Computed values

formula, space group, case, method, density of states N(E) averaged over approximately EF ± 0.4 eV [states/eV per atom]
Ba2Pd3AgIn4, C222, "neutral Pd vacancy (4-fold site), 30-atom cell", AM05, 0.622